First-principles data

With GGA-PBEsol, we obtain for ordered Sr0.5Ca0.5Pt2Sb2 in P4mm (biaxially strained by +3% in the (001) plane) a calculated band gap Eg of 0.00 eV. With HSE06 hybrid DFT, we obtain for Al2Cu4NiTi in Pmmm (biaxially strained by +2% in the (010) plane) a calculated band gap Eg of 0.00 eV. Calculations on CBrAs in R3m (-1.5% (0001) biaxial strain, out-of-plane dimension fixed) with TASK yield a calculated band gap Eg of 3.88 eV. With PBEsol+DMFT, we obtain for WMoZrN3 in Imm2 (lattice fixed to that of ZrMoCrN3) a calculated band gap Eg of 0.00 eV. With GGA-PBEsol, we obtain for elpasolite GaKCs2F6 (uniaxial [001] strain of +1%) a calculated band gap Eg of 6.27 eV. With rev-vdW-DF2, we obtain for SbB3N4 in Cm (remark: doubtful: the gap is so narrow that the bands may be crossed or inverted) a calculated band gap Eg of 0.12 eV. With HSE06 hybrid DFT, we obtain for CaPbTe2 in P4/mmm (on the lattice of CaSnTe2) (remark: doubtful) a calculated band gap Eg of 1.32 eV. Calculations on RuCuP in F-43m with HSE06 hybrid DFT yield a calculated band gap Eg of 0.00 eV. With HSE06 hybrid DFT, we obtain for Pt2NiFe in P-1 a calculated band gap Eg of 0.00 eV. With GW (G₀W₀@HSE06), we obtain for C6H12S2 in P-1 (P = 1 GPa) a calculated band gap Eg of 5.11 eV. Calculations on BaSrRhH5 in Imm2 with MS2 yield a calculated band gap Eg of 0.59 eV. Calculations on C4N5S3 in P-1 (P = 1.5 GPa) with BEEF-vdW yield a calculated band gap Eg of 0.00 eV. With vdW-DF3-opt1, we obtain for 4Hb-TaS2 (biaxially strained by +0.5% in the (0001) plane) a calculated band gap Eg of 0.00 eV. With GGA-PBEsol, we obtain for Mn3CaSiGe3O12 in R-3 (lattice fixed to that of CaCu3SiGe3O12) a calculated band gap Eg of 0.39 eV. With DFT-LDA, we obtain for TaCo in P4/mmm (on the lattice of TaPd) a calculated band gap Eg of 0.00 eV. With GGA-PBEsol, we obtain for Cd2BaLi2Ge2 in R-3m (uniaxial [1-100] strain of +1%) a calculated band gap Eg of 0.00 eV. Calculations on AlBa2SbO6 in Fm-3m with PBE0@PBE yield a calculated band gap Eg of 4.01 eV. With HSE06+D3(BJ), we obtain for GeSn3S5Te3 in P3m1 a calculated band gap Eg of 0.00 eV. With HSE06@PBE, we obtain for ordered Mg0.75Zn0.25O in Pmmm (biaxially strained by +1% in the (100) plane) a calculated band gap Eg of 4.81 eV. With HSE06 hybrid DFT, we obtain for triclinic V2Mg2O7 (uniaxial [010] strain of +0.5%) a calculated band gap Eg of 4.57 eV. With GGA-PBEsol, we obtain for In8IrLa2 in P4/mmm (uniaxial [110] strain of +1%) a calculated band gap Eg of 0.00 eV. Calculations on Tl4AsP3S8Se8 in C2 with HSE06 hybrid DFT yield a calculated band gap Eg of 1.78 eV. Calculations on Hg3MnSe4 in P-43m (biaxially strained by -0.5% in the (111) plane) with HSE06 hybrid DFT (remark: doubtful) yield a calculated band gap Eg of 0.25 eV. With WC, we obtain for Cs2Cu2ZrTe4 in C222 (-1.5% biaxial strain in the (001) plane) a calculated band gap Eg of 1.22 eV. With HSE06 hybrid DFT, we obtain for ordered Cd0.4Hg0.6S0.8Se0.2 in Imm2 a calculated band gap Eg of 0.89 eV. With GGA-PBEsol, we obtain for InGaBi2 in Pmm2 a calculated band gap Eg of 0.00 eV. Calculations on MnCu2Pt2 in R-3m with HISS (remark: not the ground state) yield a calculated band gap Eg of 0.00 eV. Calculations on Ir3MoZr4 in I4/mmm with HSE06 hybrid DFT yield a calculated band gap Eg of 0.00 eV. Measurements on SnO2 (rutile, P42/mnm) find a band gap of 3.7 eV. With DD-r2SCANH, we obtain for SnO2 in Fd-3m a calculated band gap Eg of 5.02 eV. With r2SCAN meta-GGA, we obtain for Al6Fe5 in Immm a calculated band gap Eg of 0.00 eV. With HSE06+D3, we obtain for C4H9N in P2_1/c (+2.25% [100]/[010] shear strain) (remark: doubtful: the cell may not be fully relaxed) a calculated band gap Eg of 5.61 eV. With HSE06 hybrid DFT, we obtain for AuMgP in P6_3/mmc (P = 4 GPa) a calculated band gap Eg of 0.00 eV.